Calculated properties

PBEsol on HSE06 geometries gives an Ir dopant on a Si site (Ir<sub>Si</sub>) in β-Si<sub>3</sub>N<sub>4</sub> in P6<sub>3</sub>/m, No. 176 (charge -2, spin 1/2, about C1 symmetry, nucleus: Si with 4 N at 1.63 to 1.75 Å, 3.16 Å from the atom with the most spin) (remark: the ground state is unsure; the isotropic part lacks core polarization) a ²⁹Si a<sub>iso</sub> of -9.73 MHz and a silicon-29 dipolar hyperfine coupling constant (A∥ − A<sub>iso</sub>)/2 of -1.14 MHz.